DFT results

When Nb_3 on clean TiN(100) (minimum-energy configuration found, non-reacted with the surface) is calculated with r2SCAN+rVV10 (remark: this method missed its lab check), the energy gain per atom on clustering of isolated adatoms (positive if clustering is favorable) is 1.47 eV, the energy required to detach a single atom from the cluster onto the bare surface as an isolated adatom is 1.88 eV, the formation energy per metal atom (reference: bulk metal) is 2.05 eV and the average binding energy per atom of the supported cluster, free-atom reference (positive = bound) is 4.71 eV. When a 6-atom copper cluster adsorbed on the (2×1)-reconstructed Si(100) surface passivated by one NH₂ and one H per dimer, with all NH₂ aligned on one side of the row (minimum-energy configuration found, non-reacted with the surface) is calculated with DFT (PBEsol) (remark: the same calculation in r2SCAN+rVV10 missed its lab check; an atom lies within the surface; includes the cost of raising sunken adatoms to the surface; a larger cell may hold a lower, longer shape; rests on an intact structure that is metastable against reacting with the surface), the energy gain per atom on clustering of isolated adatoms (positive if clustering is favorable) is 0.53 eV. When Ni_4 on clean β-Si₃N₄(0001) (minimum-energy configuration found, non-reacted with the surface) is calculated with r2SCAN+rVV10 (remark: this method missed its lab check; the surface is metastable, as it has a lower form), the energy gain per atom on clustering of isolated adatoms (positive if clustering is favorable) is 0.16 eV, the energy required to detach a single atom from the cluster onto the bare surface as an isolated adatom is 0.26 eV, the formation energy per metal atom (reference: bulk metal) is 0.23 eV, the average binding energy per atom of the supported cluster, free-atom reference (positive = bound) is 4.62 eV and the ΔE of fission into supported clusters of size 2 and 2 is 0.52 eV. When a supported W_6 cluster on 1L HfS₂ (1T polytype) (minimum-energy configuration found, non-reacted with the surface) is calculated with rev-vdW-DF2 (remark: the same calculation in r2SCAN+rVV10 missed its lab check; rests on an intact structure that is metastable against reacting with the surface), the energy gain per atom on clustering of isolated adatoms (positive if clustering is favorable) is 0.93 eV, the energy required to detach a single atom from the cluster onto the bare surface as an isolated adatom is 2.04 eV, the formation energy per metal atom (reference: bulk metal) is 2.70 eV, the average binding energy per atom of the supported cluster, free-atom reference (positive = bound) is 6.03 eV, the ΔE of fission into supported clusters of size 4 and 2 is 4.01 eV and the ΔE of fission into supported clusters of size 3 and 3 is 4.02 eV. We ran rev-vdW-DF2 on a cluster of 6 Sn atoms on α-cristobalite SiO₂(101) with 4.9 surface F per nm² (minimum-energy configuration found, non-reacted with the surface) (remark: the same calculation in r2SCAN+rVV10 missed its lab check) and found that its energy gain per atom on clustering of isolated adatoms (positive if clustering is favorable) is 2.47 eV, its energy required to detach a single atom from the cluster onto the bare surface as an isolated adatom is 3.34 eV, its ΔE of fission into supported clusters of size 4 and 2 is 3.91 eV and its ΔE of fission into supported clusters of size 3 and 3 is 4.40 eV. When 2-atom Cu cluster on a free-standing MoS₂ monolayer with 1/16 of the top-layer S atoms removed (minimum-energy configuration found, non-reacted with the surface) is calculated with HSE06+D3(BJ)//r2SCAN+rVV10 (remark: the same calculation in r2SCAN+rVV10 missed its lab check; each separated part has a vacancy of its own; a much lower form may have been missed), the energy gain per atom on clustering of isolated adatoms (positive if clustering is favorable) is -0.51 eV and the energy required to detach a single atom from the cluster onto the bare surface as an isolated adatom is -1.03 eV. We ran rev-vdW-DF2 on antimony cluster (n = 6) on a monolayer WS₂ support (minimum-energy configuration found, non-reacted with the surface) (remark: the same calculation in r2SCAN+rVV10 missed its lab check) and found that its energy gain per atom on clustering of isolated adatoms (positive if clustering is favorable) is 2.23 eV, its energy required to detach a single atom from the cluster onto the bare surface as an isolated adatom is 2.70 eV, its average binding energy per atom of the supported cluster, free-atom reference (positive = bound) is 2.52 eV, its ΔE of fission into supported clusters of size 4 and 2 is 1.17 eV and its ΔE of fission into supported clusters of size 3 and 3 is 2.49 eV. We ran HSE06+D3(BJ)//r2SCAN+rVV10 on a supported Ru_4 cluster on 1L PtSe₂ (1T polytype) (minimum-energy configuration found, non-reacted with the surface) (remark: the same calculation in r2SCAN+rVV10 missed its lab check; rests on an intact structure that is metastable against reacting with the surface) and found that its energy gain per atom on clustering of isolated adatoms (positive if clustering is favorable) is 0.55 eV, its average binding energy per atom of the supported cluster, free-atom reference (positive = bound) is 3.27 eV and its ΔE of fission into supported clusters of size 2 and 2 is 1.76 eV. We ran RPBE on an adsorbed palladium cluster of 3 atoms on the clean W-terminated WC(0001) surface (minimum-energy configuration found, non-reacted with the surface) (remark: the same calculation in r2SCAN+rVV10 missed its lab check) and found that its energy gain per atom on clustering of isolated adatoms (positive if clustering is favorable) is 0.01 eV, its energy required to detach a single atom from the cluster onto the bare surface as an isolated adatom is 0.04 eV and its average binding energy per atom of the supported cluster, free-atom reference (positive = bound) is 3.80 eV. When Ta_2 cluster on graphene (minimum-energy configuration found, non-reacted with the surface) is calculated with rev-vdW-DF2 (remark: the same calculation in r2SCAN+rVV10 missed its lab check), the energy gain per atom on clustering of isolated adatoms (positive if clustering is favorable) is 1.76 eV, the energy required to detach a single atom from the cluster onto the bare surface as an isolated adatom is 3.51 eV, the formation energy per metal atom (reference: bulk metal) is 4.84 eV and the average binding energy per atom of the supported cluster, free-atom reference (positive = bound) is 3.42 eV. We ran r2SCAN+rVV10 on Zn4 cluster adsorbed on the clean (1̄11) surface of monoclinic HfO₂ (minimum-energy configuration found, non-reacted with the surface) (remark: this method missed its lab check) and found that its energy gain per atom on clustering of isolated adatoms (positive if clustering is favorable) is 0.25 eV, its energy required to detach a single atom from the cluster onto the bare surface as an isolated adatom is 0.26 eV, its formation energy per metal atom (reference: bulk metal) is 0.90 eV, its average binding energy per atom of the supported cluster, free-atom reference (positive = bound) is 0.78 eV and its ΔE of fission into supported clusters of size 2 and 2 is 0.73 eV. When Ru_4 on bare β-Mo₂N-type tetragonal W₂N(001) (minimum-energy configuration found, non-reacted with the surface) is calculated with r2SCAN+rVV10 (remark: this method missed its lab check; rests on an intact structure that is metastable against reacting with the surface; the slab's magnetism may be an artefact; the surface is metastable, as it has a lower form), the energy gain per atom on clustering of isolated adatoms (positive if clustering is favorable) is 0.18 eV, the energy required to detach a single atom from the cluster onto the bare surface as an isolated adatom is 0.47 eV, the formation energy per metal atom (reference: bulk metal) is 0.86 eV, the average binding energy per atom of the supported cluster, free-atom reference (positive = bound) is 5.81 eV and the ΔE of fission into supported clusters of size 2 and 2 is 1.14 eV. When 2-atom Ru nucleus on a Cu(111) substrate (minimum-energy configuration found, non-reacted with the surface) is calculated with RPBE (remark: the same calculation in r2SCAN+rVV10 missed its lab check), the energy gain per atom on clustering of isolated adatoms (positive if clustering is favorable) is 0.83 eV, the energy required to detach a single atom from the cluster onto the bare surface as an isolated adatom is 1.67 eV, the formation energy per metal atom (reference: bulk metal) is 2.41 eV and the average binding energy per atom of the supported cluster, free-atom reference (positive = bound) is 3.57 eV. We ran HSE06+D3(BJ)//r2SCAN+rVV10 on Ag_2 on clean MgO(100) (minimum-energy configuration found, non-reacted with the surface) (remark: the same calculation in r2SCAN+rVV10 missed its lab check) and found that its energy gain per atom on clustering of isolated adatoms (positive if clustering is favorable) is 0.67 eV, its energy required to detach a single atom from the cluster onto the bare surface as an isolated adatom is 1.35 eV and its average binding energy per atom of the supported cluster, free-atom reference (positive = bound) is 1.38 eV. When 5-atom Co nucleus on a Pt(111) substrate (minimum-energy configuration found, non-reacted with the surface) is calculated with r2SCAN+rVV10 (remark: this method missed its lab check; includes a change of the slab's own moment; the program warned about an electronic state), the energy gain per atom on clustering of isolated adatoms (positive if clustering is favorable) is 0.25 eV and the energy required to detach a single atom from the cluster onto the bare surface as an isolated adatom is 0.45 eV. When a 6-atom Cu cluster on Si0.5Ge0.5(100)-(2×1), with one H on each dimer atom (lowest form found, unreacted with the surface) is calculated with DFT (PBEsol) (remark: the same calculation in r2SCAN+rVV10 missed its lab check; an atom lies within the surface; includes the cost of raising sunken adatoms to the surface; a larger cell may hold a lower, longer shape; rests on an intact structure that is metastable against reacting with the surface), the energy gain per atom on clustering of isolated adatoms (positive if clustering is favorable) is 0.55 eV and the energy required to detach a single atom from the cluster onto the bare surface as an isolated adatom is 0.57 eV. When a 4-atom Au cluster on bare cubic TaN(100), distorted (lowest form found, unreacted with the surface) is calculated with DFT (PBEsol) (remark: the same calculation in r2SCAN+rVV10 missed its lab check; a larger cell may hold a lower, longer shape; a soft, vacancy-free slab, unlike the real crystal), the energy gain per atom on clustering of isolated adatoms (positive if clustering is favorable) is 0.27 eV, the energy required to detach a single atom from the cluster onto the bare surface as an isolated adatom is 0.37 eV, the formation energy per metal atom (reference: bulk metal) is 0.40 eV, the average binding energy per atom of the supported cluster, free-atom reference (positive = bound) is 3.33 eV and the ΔE of fission into supported clusters of size 2 and 2 is 0.44 eV. We ran RPBE on 5-atom Pt nucleus on a Ru(0001) substrate (minimum-energy configuration found, non-reacted with the surface) (remark: the same calculation in r2SCAN+rVV10 missed its lab check; a larger cell may hold a lower, longer shape) and found that its energy gain per atom on clustering of isolated adatoms (positive if clustering is favorable) is 0.20 eV, its energy required to detach a single atom from the cluster onto the bare surface as an isolated adatom is 0.34 eV, its formation energy per metal atom (reference: bulk metal) is -0.01 eV, its average binding energy per atom of the supported cluster, free-atom reference (positive = bound) is 4.84 eV and its ΔE of fission into supported clusters of size 3 and 2 is 0.28 eV. When Ru_4 cluster on the clean α-MoO₃(010) surface (minimum-energy configuration found, non-reacted with the surface) is calculated with HSE06+D3(BJ)//r2SCAN+rVV10 (remark: the same calculation in r2SCAN+rVV10 missed its lab check; the program warned about an electronic state), the energy gain per atom on clustering of isolated adatoms (positive if clustering is favorable) is 0.50 eV, the average binding energy per atom of the supported cluster, free-atom reference (positive = bound) is 3.71 eV and the ΔE of fission into supported clusters of size 2 and 2 is 0.49 eV. We ran DFT (PBEsol) on 3-atom Au nucleus on a W(110) substrate (minimum-energy configuration found, non-reacted with the surface) (remark: the same calculation in r2SCAN+rVV10 missed its lab check) and found that its energy gain per atom on clustering of isolated adatoms (positive if clustering is favorable) is 0.05 eV, its energy required to detach a single atom from the cluster onto the bare surface as an isolated adatom is 0.08 eV, its formation energy per metal atom (reference: bulk metal) is -0.44 eV and its average binding energy per atom of the supported cluster, free-atom reference (positive = bound) is 4.17 eV. We ran r2SCAN+rVV10 on a 4-atom Ir cluster on Ag(111) (lowest form found, unreacted with the surface) (remark: this method missed its lab check) and found that its energy gain per atom on clustering of isolated adatoms (positive if clustering is favorable) is 1.88 eV, its energy required to detach a single atom from the cluster onto the bare surface as an isolated adatom is 3.11 eV, its formation energy per metal atom (reference: bulk metal) is 2.42 eV, its average binding energy per atom of the supported cluster, free-atom reference (positive = bound) is 5.16 eV and its ΔE of fission into supported clusters of size 2 and 2 is 3.33 eV. When Ir_4 on clean TiC(100) (minimum-energy configuration found, non-reacted with the surface) is calculated with r2SCAN+rVV10 (remark: this method missed its lab check), the energy gain per atom on clustering of isolated adatoms (positive if clustering is favorable) is 0.94 eV, the energy required to detach a single atom from the cluster onto the bare surface as an isolated adatom is 1.13 eV, the formation energy per metal atom (reference: bulk metal) is 1.57 eV, the average binding energy per atom of the supported cluster, free-atom reference (positive = bound) is 6.01 eV and the ΔE of fission into supported clusters of size 2 and 2 is 1.62 eV. When ruthenium cluster (n = 2) on a monolayer WSe₂ support (minimum-energy configuration found, non-reacted with the surface) is calculated with r2SCAN+rVV10 (remark: this method missed its lab check; rests on an intact structure that is metastable against reacting with the surface; the flat form isn't level), the energy gain per atom on clustering of isolated adatoms (positive if clustering is favorable) is 0.35 eV, the energy required to detach a single atom from the cluster onto the bare surface as an isolated adatom is 0.69 eV, the formation energy per metal atom (reference: bulk metal) is 4.16 eV and the average binding energy per atom of the supported cluster, free-atom reference (positive = bound) is 2.51 eV. When a 2-atom Re cluster on bare α-Al2O3(0001) (lowest form found, unreacted with the surface) is calculated with rev-vdW-DF2 (remark: the same calculation in r2SCAN+rVV10 missed its lab check; the flat form isn't level), the energy gain per atom on clustering of isolated adatoms (positive if clustering is favorable) is 2.52 eV, the energy required to detach a single atom from the cluster onto the bare surface as an isolated adatom is 5.04 eV, the formation energy per metal atom (reference: bulk metal) is 4.25 eV and the average binding energy per atom of the supported cluster, free-atom reference (positive = bound) is 3.83 eV. We ran RPBE on 2-atom Cu nucleus on a Mo(110) substrate (minimum-energy configuration found, non-reacted with the surface) (remark: the same calculation in r2SCAN+rVV10 missed its lab check) and found that its energy gain per atom on clustering of isolated adatoms (positive if clustering is favorable) is 0.08 eV, its energy required to detach a single atom from the cluster onto the bare surface as an isolated adatom is 0.16 eV, its formation energy per metal atom (reference: bulk metal) is 0.01 eV and its average binding energy per atom of the supported cluster, free-atom reference (positive = bound) is 3.03 eV.